First-principles data

- CoNi3 in Imm2, orthorhombic: r²SCAN shortest Co–Co distance 2.45 angstrom, shortest Ni–Ni distance 2.45 angstrom
- NaNiRuF6 in C2/m: r2SCAN+U mean Ru spin moment together with the spin it induces in its surroundings 1 Bohr magnetons
- magnesium phosphate-III: r²SCAN average Bader volume of Mg 4.9 Å³, average Bader volume of P 2.7 Å³, average Bader volume of O 15.1 Å³
- RbSmHgTe3 in Cmcm, orthorhombic: r2SCAN+rVV10 electron effective mass 0.28 m0